Calculated properties

Q: What does r2SCAN+U give for Ba2Ni7F18 (space group P-1)?
A: The Ni–F nearest-neighbor distance is 1.95 Å and the Ba–F nearest-neighbor distance is 2.72 Å.

Task: estimate the r²SCAN result for trigonal ZrHfN (space group P3m1, No. 156).
Answer: Hf–N nearest-neighbor distance 2.25 Å and Zr–N nearest-neighbor distance 2.29 Å

Task: estimate the r²SCAN result for RuSiP3O11 (space group R-3c).
Answer: P–O nearest-neighbor distance 1.49 Å, Si–O nearest-neighbor distance 1.57 Å and Ru–O nearest-neighbor distance 2.04 Å

Q: What does r2SCAN+rVV10 give for monoclinic Ge$_3$SeS$_2$ (space group P2$_1$/m, No. 11)?
A: The Ge–S nearest-neighbor distance is 2.44 Å and the Ge–Se nearest-neighbor distance is 2.53 Å.

Task: estimate the r2SCAN+rVV10 result for rhombohedral W$_2$CrSe$_2$S$_4$ (space group R3m, No. 160).
Answer: W–S nearest-neighbor distance 2.41 Å and Cr–Se nearest-neighbor distance 2.44 Å

Q: What does r2SCAN+U give for Ba2Fe2Ti4O13 (space group C2/m)?
A: The Ti–O nearest-neighbor distance is 1.80 Å, the Fe–O nearest-neighbor distance is 1.92 Å and the Ba–O nearest-neighbor distance is 2.69 Å.

Task: estimate the r²SCAN result for trigonal Ba$_2$H$_3$I (space group P$\bar{3}$m1, No. 164).
Answer: Ba–H nearest-neighbor distance 2.63 Å, shortest H–H bond length 2.85 Å and Ba–I nearest-neighbor distance 3.65 Å

Q: What does r2SCAN+rVV10 give for chalcopyrite silver selenogallate (space group I$\bar{4}$2d, No. 122)?
A: The Ga–Se nearest-neighbor distance is 2.41 Å and the Ag–Se nearest-neighbor distance is 2.63 Å.

Q: What does r²SCAN give for tetragonal Zn$_4$CsAs$_2$P (space group P4/mmm, No. 123)?
A: The Zn–As nearest-neighbor distance is 2.48 Å, the Zn–P nearest-neighbor distance is 2.58 Å and the Cs–As nearest-neighbor distance is 3.76 Å.

Q: What does r²SCAN give for Sr2ScO3Cl (space group P4/nmm)?
A: The Sc–O nearest-neighbor distance is 1.97 Å, the Sr–O nearest-neighbor distance is 2.40 Å and the Sc–Cl nearest-neighbor distance is 2.98 Å.

Q: What does r2SCAN+U+rVV10 give for triclinic W$_2$NCl$_8$ (space group P$\bar{1}$, No. 2)?
A: The W–N nearest-neighbor distance is 1.82 Å and the W–Cl nearest-neighbor distance is 2.28 Å.

Task: estimate the r²SCAN result for tetragonal Au$_2$Ba$_5$O$_8$ (space group I4/mmm, No. 139).
Answer: Au–O nearest-neighbor distance 2.04 Å and Ba–O nearest-neighbor distance 2.70 Å

Q: What does r2SCAN+rVV10 give for tetragonal HfBa$_2$Se$_4$ (space group I4/mmm, No. 139)?
A: The Hf–Se nearest-neighbor distance is 2.57 Å and the Ba–Se nearest-neighbor distance is 3.18 Å.

Q: What does r²SCAN give for monoclinic RuInSr$_2$O$_6$ (space group P2$_1$/c, No. 14)?
A: The Ru–O nearest-neighbor distance is 1.95 Å, the In–O nearest-neighbor distance is 2.14 Å and the Sr–O nearest-neighbor distance is 2.51 Å.

Q: What does r²SCAN give for monoclinic RhAsP (space group P2$_1$/c, No. 14)?
A: The Rh–P nearest-neighbor distance is 2.33 Å and the As–P nearest-neighbor distance is 2.35 Å.

Q: What does r²SCAN give for monoclinic ordered YAgSe$_{0.5}$S$_{1.5}$ (space group Cm, No. 8)?
A: The Ag–S nearest-neighbor distance is 2.61 Å, the Ag–Se nearest-neighbor distance is 2.67 Å and the Y–S nearest-neighbor distance is 2.74 Å.